According to LAK, N substituting for O in a stack of amorphous HfO2 sandwiched between TiN(001) electrodes (interface 1, a-HfO2 side, 4.5 Å from the electrode's surface plane, site bonded to 3 Hf, 8.6×10¹³ /cm²) (remark: one site in one model; the defect moves or rebonds away from this site; includes a wider rearrangement of the stack; not checked against measurements) has a formation energy with EF at the electrode Fermi level, relative to N2 and O2 molecules of 2.96 eV.

According to PBEsol on r2SCAN geometries, a Rh_i center in hexagonal TaN (tantalum nitride) (P-62m) (remark: not checked against measurements; may not be converged with the cell's size; it pushes an atom of N off its site) has a heat of solution of Rh from bulk rhodium of 7.10 eV.